Simulation summary

formula & system & functional & shortest distance from the molecule's H to an inhibitor's H [Å] & height of the precursor's Ru above the undisturbed layer's top heavy atom [Å] & net Bader charge of the adsorbed molecule [e] \\
\hline
bare Cu(111) slab & bis(ethylcyclopentadienyl)ruthenium adsorbed on a full inhibitor layer of butyl(dimethylamino)dimethylsilane (bound by SiMe2(nBu)(NMe2) → SiC8H20N* + ½ H2; 1.3 per nm²), 1.48 nm² cell & r2SCAN+rVV10 & 2.16 & 0.9 & -0.02 \\